DFT results

| compound | case | theory | remark | result |
|---|---|---|---|---|
| InP (F-43m) with Sn on 6.25% of the In sites (1.2×10²¹ cm⁻³) | periodic array of neutral dopants, at the undoped r2SCAN+rVV10 lattice, no spin-orbit coupling | HSE06 on r2SCAN geometries | not checked against measurements; unreliable, as the coarse k-mesh may polarize the carriers falsely | valence band edge spin splitting (minority minus majority) 0.021 eV; energy of the minority-spin conduction band edge relative to the majority-spin edge 0.102 eV |
| InGaZnO4 (space group R3m) doped with 3.1×10²¹ cm⁻³ Tl on 25% of the Zn sites | non-SOC calculation, crystal with distinct Ga and Zn layers, ordered array of charge-neutral dopants, undoped lattice constants from r2SCAN | HSE06 on r2SCAN geometries | not checked against measurements; unreliable, as the coarse k-mesh may polarize the carriers falsely; its carriers are neither clearly free nor bound | valence band edge spin splitting (minority minus majority) 0.123 eV |
| CdTe:In (F-43m, N_In = 9.0×10²⁰ cm⁻³, 6.25% of Cd sites) | regular array of uncharged dopant atoms, r2SCAN+rVV10-optimized cell of the undoped host, spin-orbit effects omitted | HSE06 on r2SCAN geometries | not checked against measurements; unreliable, as the coarse k-mesh may polarize the carriers falsely; its carriers are neither clearly free nor bound | valence band edge spin splitting (minority minus majority) 0.030 eV |